Simulation summary

At the SevenNet-l3i5 (machine-learned potential) level, ordered Mg0.25Zn0.75Te0.5S0.25Se0.25 [Amm2] shows a shear sound speed (polycrystalline) of 2.043 km/s and a Debye temperature derived from elastic moduli of 228.6 K.
At the PBEsol+DMFT level, HgMnMg2Te4 [P3m1] (lattice fixed to that of Mg2CdHgTe4) shows a largest long-lived d-shell local moment in the paramagnetic state of 4.839 μ_B and a maximum equal-time d-shell moment of 4.856 μ_B.